Computed values

| formula | space group | case | method | remark | result |
|---|---|---|---|---|---|
| Ba2IrZnO6 | Fm-3m | - | DFT-PBEsol | - | elastic tensor component C44 76.27 GPa; maximum local spin moment 1.280 Bohr magnetons; Poisson's ratio νH in the Hill approximation 0.310; polycrystalline longitudinal elastic wave velocity vl 5.298 km/s; transverse acoustic velocity vT in polycrystalline form 2.781 km/s; Debye temperature from elastic constants 393.1 K |
| Hg₄SSeTe₂ | C2/m, No. 12 | - | LAK | doubtful: it includes the strain energy of another functional's geometry | formation enthalpy 0.22 eV/atom |
| Ag₃Mo₅ | Cmm2, No. 35 | - | DFT (r2SCAN) | - | average DOS within approximately ±0.2 eV of the Fermi level 0.674 states/eV per atom |
| Co₄PdPt₃ | Cm, No. 8 | - | DFT-PBEsol | - | a-axis length 5.302 Å; unit-cell parameter b 8.025 Å; c 5.021 Å; theoretical density 14.95 g/cc; average nearest-neighbor distance 2.466 Å; interaxial angle β in the conventional cell 105.3 ° |
| FeMn₃Si₄Y₂ | P4̄m2, No. 115 | shear strain of +1.5% between the [001] and [110] directions | PBEsol+DMFT | - | largest long-lived d-shell local moment in the paramagnetic state 1.994 Bohr magnetons; largest instantaneous d-shell magnetic moment 2.585 Bohr magnetons |
| PdSi₂ | Pnnm, No. 58 | - | RPA@r2SCAN | - | formation enthalpy -0.17 eV/atom |
| Nb₃Ru | Pm3̄n, No. 223 | - | DFT-PBEsol | - | average DOS within approximately ±0.2 eV of the Fermi level 0.726 states/eV per atom |
| AgPt4Zn3 | I4/mmm | on the lattice of MgPt4Zn3 | SCAN | - | average DOS within approximately ±0.2 eV of the Fermi level 0.247 states/eV per atom |